DFT results

iron thiogallate (FeGa2S4) (C2/m, No. 12) by BEEF-vdW => heat of formation -0.6 eV per atom
BaSr3Co2Pd2N2 (Fmmm, No. 69), +0.5% biaxial strain in the (010) plane by r2SCAN+SOC => near-Fermi-level density of states (DOS, window half-width ≈ 0.2 eV) 0.407 states/eV per atom, energy difference ΔE with respect to the unstrained lattice 0.635 meV atom⁻¹, average in-plane normal stress (+ tensile, − compressive) 0.991 GPa
dititanium nitride (Ti2N) (P-3m1, No. 164), on the lattice of Hf2N by PBEsol+DMFT => largest local d moment surviving at long times in the paramagnet 0.155 Bohr magnetons, max. instantaneous d moment 1.564 Bohr magnetons, m*/m_band 1.254
Y2ScGaN4 (Pmmm) by PET-MAD-S 1.6 (machine-learned potential) => volume per atom 13 A^3/atom
magnesium orthovanadate (Mg3V2O8) (Cmce, No. 64), +3.6% uniaxial strain along [001], other dimensions held by PBEsol (remark: without LO-TO splitting) => maximum zone-center phonon frequency (no LO-TO splitting) 899 cm^-1
Hf4AlPb (I422) by r2SCAN+SOC => heat of formation -0.2 eV per atom
TaVAl (Imma, No. 74) by HSE06 => volume per atom 15 A^3/atom
Nb2VMn3 (P4/mmm, No. 123), +1% biaxial strain in the (110) plane by SOGGA => near-Fermi-level density of states (DOS, window half-width ≈ 0.2 eV) 0.378 states/eV per atom, energy difference ΔE with respect to the unstrained lattice 2.944 meV atom⁻¹, average in-plane normal stress (+ tensile, − compressive) 3.762 GPa
VWAl (I4mm, No. 107) by r2SCAN => room-temperature resistivity 31 micro-ohm cm
Al3AsSb2 (I-4m2, No. 119), +1.5% uniaxial strain along [001] by PBEsol+D3(BJ) => theoretical electronic band gap 0.9 eV
Sr2FeAgO6 (R-3, No. 148) by HSE06 (remark: doubtful: the cells may be in different spin or electronic states, so their differences needn't come from the stated change) => near-Fermi-level density of states (DOS, window half-width ≈ 0.2 eV) 0.175 states/eV per atom, spin polarization near the Fermi level -8.16 %
Pb2SnSTe2 (P3m1, No. 156), -1.6% biaxial strain in the (0001) plane by vdW-DF3-opt2 => volume per atom 30 A^3/atom
Co2MnIn (Fm-3m, No. 225) by PBEsol+DMFT => theoretical electronic band gap 0.0 eV
Cu3BiS4 (I-42m, No. 121) by r2SCAN => density 5.424 g cm⁻³, mean nearest-neighbour distance 2.321 angstrom, lattice parameter a 5.470 angstrom, length of lattice vector c 10.80 angstrom, mean bond length between the Cu site and its 4 nearest neighbours 2.284 angstrom
Cu2SiO3 (Cmc2_1, No. 36), +0.8% biaxial strain in the (100) plane by rVV10 (remark: without LO-TO splitting) => maximum zone-center phonon frequency (no LO-TO splitting) 1085 cm^-1
Ga4CN2O (I-42m, No. 121), on the lattice of Al4CN2O by r2SCAN+SOC => theoretical min. direct gap 2.568 eV
Li2InO2F (P-3m1, No. 164) by PET-OMAD-S (machine-learned potential) (remark: without LO-TO splitting) => maximum zone-center phonon frequency (no LO-TO splitting) 551 cm^-1
Sr2BiI (R-3m), on the lattice of Ca2BiI by HSE06 => theoretical electronic band gap 1.1 eV
Cu5Ag3 (Amm2, No. 38) by EAM (force field) => bulk modulus B0 113 GPa
Mg2HfS3O (Cm) by MACE-MPA-0 (machine-learned potential) => GH 21.36 GPa, E_VRH 52.47 GPa, νH 0.228, isotropic aggregate VP 3.995 km s⁻¹, transverse elastic wave velocity in the polycrystal 2.370 km s⁻¹, θD from elastic constants 282.5 K
Ga3AlP3Sb (Amm2, No. 38) by PBEsol (remark: without LO-TO splitting) => maximum zone-center phonon frequency (no LO-TO splitting) 443 cm^-1
3R-TaS2 (R3m), -1% uniaxial strain along [0001] by LDA => near-Fermi-level density of states (DOS, window half-width ≈ 0.2 eV) 0.762 states/eV per atom, mean magnitude of the group velocity on the Fermi surface 2.828 10⁵ m/s, energy difference ΔE with respect to the unstrained lattice 0.376 meV atom⁻¹, uniaxial stress (+ tensile, − compressive) -0.566 GPa
In3NO3 (R-3m, No. 166) by r2SCAN (remark: without LO-TO splitting) => maximum zone-center phonon frequency (no LO-TO splitting) 680 cm^-1
HfTa2Ti3N6 (P-6m2, No. 187) by OFR2 => volume per atom 10 A^3/atom